DFT results

ScLu2TaO7 (space group Cmcm) / DFT-PBEsol / vt (polycrystal): 3.259 km s⁻¹ / θD from the mean sound velocity: 469.9 K